{"formula": "monoclinic HfO2", "sg": "P21/c", "case": "Ca on Hf's site next to Sr on Hf's site", "xc": "PBE0", "E_b for Ca_Hf^{-2} + Sr_Hf^{-2} -> (Ca_Hf-Sr_Hf)^{-4} (isolated defects minus complex) [eV]": -0.79}
{"formula": "Y3ScO6", "sg": "R-3", "case": "Sc on Y's site", "xc": "r²SCAN with HSE06 band edges", "remark": "further charges may be stable", "zero-phonon line (ZPL) for electron capture at q = +1 [eV]": 5.54, "reorganization energy for electron capture by the q = +1 defect [eV]": 1.20, "avg. phonon energy (e⁻ capture at q = +1) [meV]": 57, "lower bound on the Huang–Rhys factor S for electron capture in charge state +1": 21.0, "classical electron capture barrier for charge state +1 [eV]": 3.91, "luminescence peak if a centre of charge +1 captures an electron radiatively [eV]": 4.34}
{"formula": "tetragonal Ruddlesden–Popper La-4310(101) surface", "case": "outermost layer O, subsurface NiO, O and La", "xc": "r2SCAN meta-GGA", "work function φ [eV]": 4.18}
{"formula": "beta-trisilicon tetranitride", "sg": "P6_3/m, #176", "case": "magnesium on the silicon site neighboring aluminum on the silicon site", "xc": "HSE06 hybrid DFT", "remark": "the host may rearrange around Al_Si–Mg_Si(+1)", "E_b for p-type limit, E_F = E_v (isolated defects minus complex) [eV]": 0.49}